First-principles data

r2SCAN+rVV10 run on PbS (P21/c) finished: formation energy = -0.63 eV/atom; vs measured: PbS (Fm-3m): formation enthalpy = -100 kJ/mol, or -0.518 eV/atom (298 K)
DFT-r2SCAN run on Ba2La5As4S3 (I4/mmm) finished: formation energy = -2.08 eV/atom
r2SCAN+rVV10 run on Cs2Ca6Au2PbSb3 (P4mm) finished: formation energy = -0.86 eV/atom
vdW-DF-cx run on Pb2ThO4 (I4/mmm) finished: formation energy = -2.33 eV/atom
DFT-r2SCAN run on FeGaAlSe4 (P3m1) finished: formation energy = -0.69 eV/atom
DFT-r2SCAN run on ErGa (Cmcm) finished: formation energy = -0.74 eV/atom
r2SCANh run on CuCdAlS3 (Cm) finished: formation energy = -0.93 eV/atom
DFT-HSE06 run on Zn2Ge5N8 (P-42m) finished: formation energy = -0.07 eV/atom